Simulation summary

Task: estimate the LDA result for the point defect As(N) (next to 3 Ta and 2 Y) in N4Ta2Y (Cmcm) (substituted fraction x = 1/24).
Answer: electronic DOS in a window of about ±0.4 eV centered on the Fermi energy 0.186 states/eV per atom

Task: estimate the WC result for the point defect Re(Al) (site 2 of 2) in D022 Al3V (substituted fraction x = 1/27).
Answer: electronic DOS in a window of about ±0.4 eV centered on the Fermi energy 0.480 states/eV per atom

Q: What does HISS give for C3Hf4MoN2 (R-3m)?
A: The electronic DOS in a window of about ±0.4 eV centered on the Fermi energy is 0.182 states/eV per atom.

Q: What does PBEsol give for Fe2Ge3Mn3 (P6_3/mcm)?
A: The electronic DOS in a window of about ±0.4 eV centered on the Fermi energy is 0.789 states/eV per atom, the spin polarization near the Fermi level is -45.71 % and the highest spin magnetic moment among all atomic sites is 2.895 μB.

Q: What does r²SCAN-L give for Nb6Mo5Ge (C2/m)?
A: The electronic DOS in a window of about ±0.4 eV centered on the Fermi energy is 0.633 states/eV per atom.

Task: estimate the HSE06 result for the neutral point defect Cu(i) in Pt2S2SeTe (Cm) (36 atoms per supercell).
Answer: electronic DOS in a window of about ±0.4 eV centered on the Fermi energy 0.217 states/eV per atom

Q: What does HSE06 give for the neutral point defect V(Ni) in Ni2Si3Ti3 (Cmcm) (48 atoms per supercell)?
A: The electronic DOS in a window of about ±0.4 eV centered on the Fermi energy is 0.429 states/eV per atom.

Task: estimate the PBEsol result for 1T-PtTe2.
Answer: electronic DOS in a window of about ±0.4 eV centered on the Fermi energy 0.383 states/eV per atom